Si, Ta_Si defect, q = +1, Ta displaced from the lattice site after relaxation | r2SCAN | tantalum–silicon separation (3 closest Si atoms neighbouring Ta or its initial position) 2.46 Å | Ta–Si bond-stretching force constant k (3 closest Si among the neighbours of Ta and of its original site) 11.0 eV/Å² | distance r(Ta–Si) to the 4th nearest Si (counting atoms neighbouring Ta or its site before relaxation) 2.74 Å | Ta–Si stretching force constant for the 4th nearest Si among the neighbors of Ta and of its initial site 3.5 eV/Å²